crystal; space group; measured; theory; bulk modulus [GPa]
Cs2AgBiBr6; Fm-3m; bulk modulus = 27.3 GPa; HSE06+D3; 26